DFT results

Task: estimate the DFT-PBEsol result for K2CaC2O6 (R-3m) (-3% biaxial strain in the (10-10) plane).
Answer: calculated band gap 4.43 eV

Task: estimate the DFT-PBE result for B1 HfN (under 2 GPa pressure).
Answer: electronic DOS in a window of about ±0.2 eV centered on the Fermi energy 0.303 states/eV per atom and average Fermi velocity 10.99 10⁵ m/s